Computed values

crystal & space group & system & theory & remark & result & expt. \\
\hline
ZrGa$_{2}$In & P4/mmm & - & PBEsol & - & density 7.764 g/cm³; mean distance to the nearest neighbour 2.938 Å; lattice constant a 4.290 Å; lattice constant c 4.016 Å; mean distance from the In site to its 12 nearest neighbours 2.970 Å & - \\
Li$_{2}$Tl$_{2}$STe$_{2}$Se & C2 & - & HSE06 & - & density 5.577 g/cm³; mean distance to the nearest neighbour 2.576 Å; lattice constant a 13.65 Å; lattice constant b 6.308 Å; lattice constant c 6.065 Å; β of the conventional cell 115.9 ° & - \\
Ba$_{2}$Sn$_{3}$PbO$_{6}$ & P1 & - & r2SCAN & - & density 6.084 g/cm³; mean distance to the nearest neighbour 2.166 Å; lattice constant a 5.748 Å; lattice constant b 6.145 Å; lattice constant c 8.145 Å; mean distance from Sn to its 3 nearest neighbours 2.076 Å & - \\
Mg$_{2}$Lu$_{2}$Zr & I4/mmm & - & r2SCAN & - & density 6.449 g/cm³; mean distance to the nearest neighbour 3.192 Å; lattice constant a 3.361 Å; lattice constant c 22.33 Å; mean distance from the Lu site to its 12 nearest neighbours 3.327 Å & - \\
rhombohedral perovskite KNbO$_{3}$ & - & - & r2SCAN & - & density 4.594 g/cm³; mean distance to the nearest neighbour 2.065 Å; lattice constant a 5.680 Å; lattice constant c 6.985 Å; mean distance from K to its 6 nearest neighbours 2.801 Å & KNbO3 (Amm2): density 4.64 g/cm³ (298 K) \\
SrMgCu & P4/nmm & - & r2SCAN & - & density 3.687 g/cm³; mean distance to the nearest neighbour 2.953 Å; lattice constant a 4.476 Å; lattice constant c 7.890 Å; mean distance from the Cu site to its 4 nearest neighbours 2.755 Å & - \\
LaPt3Ga4 & P4/mmm & - & PBEsol & - & density 11.19 g/cm³; mean distance to the nearest neighbour 2.627 Å; lattice constant a 4.216 Å; lattice constant c 8.378 Å; mean distance from the La site to its 16 nearest neighbours 3.362 Å & - \\
CaY$_{2}$SnC & P4/mmm & - & r2SCAN & - & density 4.872 g/cm³; mean distance to the nearest neighbour 2.659 Å; lattice constant a 4.906 Å; lattice constant c 4.936 Å; mean distance from the C site to its 6 nearest neighbours 2.458 Å & - \\
Ge$_{3}$Sn$_{3}$S$_{2}$Se$_{4}$ & P$\bar{3}$m1 & - & r2SCAN & - & density 5.566 g/cm³; mean distance to the nearest neighbour 2.858 Å; lattice constant a 4.049 Å; lattice constant c 20.04 Å; mean distance from the Ge site to its 6 nearest neighbours 2.783 Å & - \\
Sr$_{5}$Te$_{2}$S$_{2}$Se & C2/m & - & PBEsol & - & density 4.503 g/cm³; mean distance to the nearest neighbour 3.066 Å; lattice constant a 14.73 Å; lattice constant b 4.423 Å; lattice constant c 10.88 Å; β of the conventional cell 119.5 ° & - \\
ordered NaBr$_{0.5}$Cl$_{0.5}$ & P4/mmm & - & r2SCAN & - & density 2.777 g/cm³; mean distance to the nearest neighbour 2.887 Å; mean distance from Br to its 6 nearest neighbours 2.889 Å; mean distance from Cl to its 6 nearest neighbours 2.889 Å & - \\
MgSO$_{4}$ & I$\bar{4}$ & - & PBEsol & - & density 1.927 g/cm³; mean distance to the nearest neighbour 1.557 Å; lattice constant a 5.216 Å; lattice constant c 7.624 Å; mean distance from the Mg site to its 4 nearest neighbours 1.939 Å & MgSO4 (phase not stated): density 2.96 g/cm³ \\
GaZn$_{2}$Ge & R3m & - & r2SCAN & - & density 6.328 g/cm³; lattice constant a 4.023 Å; lattice constant c 15.34 Å; mean distance from the Zn site to its 7 nearest neighbours 2.645 Å & - \\
HgS & P6$_{3}$mc & - & r2SCAN & - & density 7.414 g/cm³; mean distance to the nearest neighbour 2.567 Å; lattice constant a 4.193 Å; lattice constant c 27.38 Å; mean distance from the Hg site to its 4 nearest neighbours 2.567 Å & HgS (phase not stated): density 7.73 g/cm³ \\
MoWO6 & P4/n & - & HSE06 & - & density 5.665 g/cm³; mean distance to the nearest neighbour 1.789 Å; lattice constant a 5.193 Å; lattice constant c 8.171 Å; mean distance from W to its 5 nearest neighbours 1.853 Å; mean distance from Mo to its 5 nearest neighbours 1.842 Å & - \\
Al8As7N & F-43m & - & r2SCAN & - & density 3.744 g/cm³; mean distance to the nearest neighbour 2.296 Å; lattice constant a 11.02 Å; mean distance from As to its 4 nearest neighbours 2.440 Å; mean distance from N to its 4 nearest neighbours 2.073 Å & - \\
WMo$_{5}$ & Cmmm & - & r2SCAN & - & density 11.71 g/cm³; mean distance to the nearest neighbour 2.729 Å; lattice constant a 4.463 Å; lattice constant b 9.471 Å; lattice constant c 4.453 Å; mean distance from the W site to its 8 nearest neighbours 2.732 Å & - \\
L12 ScIr$_{3}$ & - & - & r2SCAN & - & density 17.16 g/cm³; mean distance to the nearest neighbour 2.771 Å; lattice constant a 3.918 Å; mean distance from the Sc site to its 12 nearest neighbours 2.771 Å & - \\
Au2GaAlO4 & Pmma & - & r2SCAN & - & density 9.942 g/cm³; mean distance to the nearest neighbour 1.977 Å; lattice constant a 12.27 Å; lattice constant b 2.949 Å; lattice constant c 5.120 Å; mean distance from the Au site to its 2 nearest neighbours 2.102 Å & - \\
cubic Na$_{3}$Sb & Fm$\bar{3}$m & -0.5% uniaxial strain along [001] & HSE06 & - & density 3.061 g/cm³; mean distance to the nearest neighbour 3.227 Å; shortest distance from Sb to its first shell of neighbours 3.227 Å; longest distance from Sb to its first shell of neighbours 3.227 Å; mean transverse strain 0.232 % & unstrained Na3Sb (hexagonal, P63/mmc): density 2.67 g/cm³ (calculated from crystal structure) \\
V$_{2}$HfWS$_{8}$ & Pmm2 & - & r2SCAN+D3(BJ) & - & density 5.352 g/cm³; mean distance to the nearest neighbour 2.393 Å; lattice constant a 3.256 Å; lattice constant b 12.12 Å; lattice constant c 5.668 Å; mean distance from the Hf site to its 6 nearest neighbours 2.491 Å & - \\
Ga$_{2}$AlSbAs$_{2}$ & Cm & - & r2SCAN & - & density 4.894 g/cm³; mean distance to the nearest neighbour 2.487 Å; lattice constant a 13.67 Å; lattice constant b 4.124 Å; lattice constant c 5.826 Å; β of the conventional cell 115.1 ° & - \\
Ge$_{3}$N$_{4}$ & I$\bar{4}$3d & - & r2SCAN & - & density 5.771 g/cm³; mean distance to the nearest neighbour 1.846 Å; lattice constant a 6.806 Å; mean distance from the Ge site to its 8 nearest neighbours 2.514 Å & Ge3N4 (phase not stated): density 5.25 g/cm³ (300 K) \\
Mn$_{5}$HgS$_{2}$Te$_{4}$ & P3m1 & - & HSE06 & not the ground state & density 4.890 g/cm³; mean distance to the nearest neighbour 2.630 Å; lattice constant a 4.406 Å; lattice constant c 21.20 Å; mean distance from the Mn site to its 4 nearest neighbours 2.671 Å & - \\